First-principles data

* monoclinic Sc2AlSi2 (C2/m), Ge replacing Si, 1 of 12 replaced: DFT-r2SCAN near-Fermi-level density of states (DOS, window half-width ≈ 0.4 eV) 0.443 states/eV per atom
* orthorhombic Ta3W2Mo (Cmmm), neutral Ta-on-W antisite (site 2 of 3), 36-atom supercell: DFT-PBEsol near-Fermi-level density of states (DOS, window half-width ≈ 0.4 eV) 0.748 states/eV per atom
* monoclinic Ta16V2N9 (C2/m), near configuration: DFT-HSE06 near-Fermi-level density of states (DOS, window half-width ≈ 0.4 eV) 0.305 states/eV per atom
* In4PAsSb2 (P3m1), (11-20) surface, 4.4 Å film: DFT-r2SCAN E_surf 0.37 J/m²
* hexagonal TaNiGa (P-62m), (10-10) slab, 5.4 Å thick layer: PBEsol+DMFT computed band gap 0.00 eV
* InCrO3 (R-3), neutral H interstitial, 40-atom cell: DFT-HSE06 computed widest gap in the density of states around EF 1.123 eV, computed energy separation between the highest filled and lowest empty states 1.011 eV, net spin magnetization integrated over the cell 25 Bohr magnetons, maximum atom-resolved spin moment 3.630 Bohr magnetons
* GdCo2B2, (101)-oriented film, ca. 10 Å thick, outermost cobalt exchanged for platinum: DFT-r2SCAN work function 5.23 eV
* tetragonal ZrTiFe2 (P4/mmm): HSE12s computed band gap 0.00 eV
* Pd2Au5Ag2, (001)-oriented film, film thickness ~8 Å, plane indexed on the ordered lattice, Cu replacing the outermost Au atoms: DFT-HSE06 (remark: doubtful) near-Fermi-level density of states (DOS, window half-width ≈ 0.2 eV) 0.195 states/eV per atom
* orthorhombic Nb2TiVO8 (Imm2), S replacing O (site 1 of 4), 1 of 24 replaced: DFT-r2SCAN ΔE_sub 4.15 eV
* monoclinic GeGa4Se7 (Pc), Sb replacing Se (site 2 of 7), 1 of 28 replaced: HSE06+SOC computed widest gap in the density of states around EF 1.261 eV, computed energy separation between the highest filled and lowest empty states 0.841 eV, net spin magnetization integrated over the cell 0.961 Bohr magnetons, maximum atom-resolved spin moment 0.386 Bohr magnetons, largest single-atom μ_orb (magnitude) 0.004 Bohr magnetons
* rhombohedral BaLaTe2 (R-3m): MGGAC near-Fermi-level density of states (DOS, window half-width ≈ 0.2 eV) 0.504 states/eV per atom, mean Fermi speed 5.052 10⁵ m/s
* orthorhombic YSc4Hf (Amm2), Ta replacing Y, 1 of 6 replaced: MACE-MPA-0 (machine-learned potential) ΔE_sub 0.49 eV
* Tl2Cu2ZrS4 (C2/m), (010) surface, 3.7 Å film: DFT-r2SCAN E_surf 0.37 J/m²
* orthorhombic CrAl (Pnma), neutral Cr vacancy (next to 8 Al and 6 Cr), 32-atom supercell: DFT-PBEsol (remark: doubtful: the moment doesn't fit the electron count, so bands are partly filled on this k-mesh) net spin magnetization integrated over the cell 5.449 Bohr magnetons, maximum atom-resolved spin moment 1.861 Bohr magnetons
* triclinic Zn7Ga3 (P-1): DFT-HSE06 near-Fermi-level density of states (DOS, window half-width ≈ 0.2 eV) 0.233 states/eV per atom
* Mn4PSb2As (Pm): DFT-r2SCAN (remark: doubtful: it relaxed to a cell whose proportions differ from the given one's by over 8%) net spin moment 1.84 μB/atom
* tetragonal MgScNO (P4/mmm), Y replacing Sc, 1 of 8 replaced: MS-B86bl computed widest gap in the density of states around EF 1.224 eV, computed energy separation between the highest filled and lowest empty states 1.224 eV
* L12 Pt3Ag (Pm-3m), (311) slab, 4.8 Å thick layer: DFT-r2SCAN near-Fermi-level density of states (DOS, window half-width ≈ 0.2 eV) 0.895 states/eV per atom
* monoclinic Ag11AuSn4 (Pm), near configuration: SevenNet-0 (machine-learned potential) pair interaction energy (negative = attractive) 0.012 eV
* Ti5Ge (Cmmm), (010) surface, 12.7 Å film: LDA+SOC near-Fermi-level density of states (DOS, window half-width ≈ 0.2 eV) 1.556 states/eV per atom
* Pd2Ni (I4/mmm), (001) surface, 21.8 Å film: DFT-HSE06 computed band gap 0.00 eV
* rock-salt chromium nitride, Ga replacing Cr, 1 of 16 replaced: MS1 (remark: not the ground state) near-Fermi-level density of states (DOS, window half-width ≈ 0.4 eV) 0.427 states/eV per atom, spin polarization near the Fermi level 72.06 %, maximum atom-resolved spin moment 2.731 Bohr magnetons
* CaAg2In, (10-10) film, about 8 Å thick (on the ordered crystal's own axes), with Cd for the outermost Ag: BEEF-vdW near-Fermi-level density of states (DOS, window half-width ≈ 0.2 eV) 0.517 states/eV per atom
* orthorhombic Ba2Pt3PdGa4 (C222), neutral Pd-on-Ga antisite (site 1 of 3), 30-atom supercell: DFT-HSE06 near-Fermi-level density of states (DOS, window half-width ≈ 0.4 eV) 0.413 states/eV per atom
* tricopper silicide, (0001)-oriented film, ca. 8 Å thick, outermost copper exchanged for palladium: DFT-PBEsol mean NN distance 2.518 Å, vertical distance between the top and bottom atoms 6.300 Å, dNN between a substituted site and the rest of the film 2.536 Å
* orthorhombic WMoRuRh (Pmmm), neutral Ru-on-W antisite, 32-atom supercell, referenced to the pure elements: rMS-RPBEl (remark: doubtful: it includes the strain energy of another functional's geometry) ΔEf 0.16 eV
* hexagonal SrRhAs (P6_3/mmc), (11-20) slab, 6.2 Å thick layer: DFT-r2SCAN computed band gap 0.00 eV
* monoclinic Ag2Cu7 (C2/m), (100) slab, 15.6 Å thick layer: DFT-HSE06 (remark: doubtful: it includes the strain energy of another functional's geometry) E_surf 1.17 J/m²
* monoclinic TiMoGe4 (C2/m), Sc replacing Ti, 1 of 6 replaced: DFT-PBEsol near-Fermi-level density of states (DOS, window half-width ≈ 0.4 eV) 0.398 states/eV per atom
* CuAl2-type AgIn2, Lu replacing In, 1 of 16 replaced: DFT-HSE06 (remark: doubtful: it includes the strain energy of another functional's geometry) ΔE_sub -0.92 eV
* tetragonal CoNi5 (P4/mmm), (110) slab, 6.9 Å thick layer: HSE12 (remark: doubtful: the run may have ended in a false, metastable or unconverged electronic or spin state) near-Fermi-level density of states (DOS, window half-width ≈ 0.2 eV) 0.160 states/eV per atom, spin polarization near the Fermi level 13.16 %, maximum atom-resolved spin moment 2.262 Bohr magnetons